a learned potential, on a structure that the potential relaxed and DFT didn't predicts that hexagonal Hf$_{12}$CrAl$_{5}$C$_{6}$ (P$\bar{6}$2m) has a mean atomic volume of the structure optimised with a machine-learned potential and not with DFT of 16.54 Å³/atom, a MLFF formation energy E$_{form}$ of the MLFF-optimised structure without DFT re-optimisation of -0.700 eV atom⁻¹ and a MLIP energy above competing phases (MLIP-relaxed structure, no DFT relaxation) of 77 meV per atom. r²SCAN predicts that trigonal CuCoCr$_{2}$Te$_{6}$ (P3m1) (remark: the magnetic order is undecided) has a magnetization M of 0.6 μ_B/atom. PBEsol+DMFT at 600 K with a fixed double counting, paramagnetic predicts that rhombohedral Sc$_{3}$HfFePd$_{3}$Sb$_{4}$ (R3m) (double counting: fixed, bands: pbesol, kelvin: 600) has a DMFT-calculated electronic gap of the paramagnet of 0.0 eV, a DMFT mass renormalization of 1.88, a coefficient of the T-linear electronic heat capacity per formula unit in DMFT of 32.0 mJ/(mol K²), a largest PM-state long-lived site magnetic moment along one axis calculated with DMFT of 1.01 Bohr magnetons and a highest DMFT-calculated instantaneous local moment along the quantization axis of 1.88 Bohr magnetons. HSE predicts that LiFeSe2 (Cm) has a calculated E$_{g}$^dir of 1.79 eV, a crystal density of 3.91 g/cc and an energy above the lowest-energy combination of other phases of 37 meV per atom. HSE predicts that chalcopyrite MgSnAs$_{2}$ has a calculated band gap of 1.3 eV. r²SCAN gives monoclinic Sc$_{5}$Ge$_{2}$ (C2/c) (remark: the magnetic order is undecided) a maximum local magnetic moment of 0.30 Bohr magnetons, a saturation magnetisation μ_0M_s of 0.00 T, a modulus of the electron spin polarization P(E$_{F}$) of 0.00 % and a lowest energy among non-FM spin configurations, referenced to FM of -3 meV per magnetic atom. r2SCAN+U gives cubic LiCuO$_{2}$ (Fd$\bar{3}$m) a calculated band gap of 1.0 eV. r²SCAN gives trigonal Ta$_{2}$Zn$_{4}$N (P3m1) a crystal density of 10.77 g/cc, an energy above the lowest-energy combination of other phases of 118 meV per atom, an atomization energy per atom of 4.15 eV atom⁻¹ and a D(E$_{F}$) of 0.18 per eV per atom. GGA-PBEsol predicts that rhombohedral AcCoNi$_{2}$ (R$\bar{3}$m) has a calculated band gap of 0.0 eV. r2SCAN+rVV10 predicts that hexagonal YZr$_{2}$Te$_{3}$ (P$\bar{6}$m2) (remark: the magnetic order is undecided) has a maximum local magnetic moment of 0.32 Bohr magnetons, a saturation magnetisation μ_0M_s of 0.06 T, a modulus of the electron spin polarization P(E$_{F}$) of 12 % and a lowest energy among non-FM spin configurations, referenced to FM of 0.0 meV per magnetic atom. r2SCAN+rVV10 predicts that tetragonal Cu$_{5}$Se$_{3}$ (P4$_{2}$2$_{1}$2) has an atomic volume of 17 Å³/atom. r2SCAN+rVV10 predicts that hexagonal Na$_{2}$HgGe (P6$_{3}$/mmc) has a rigidity modulus of 23 GPa and a Young's modulus of 57 GPa.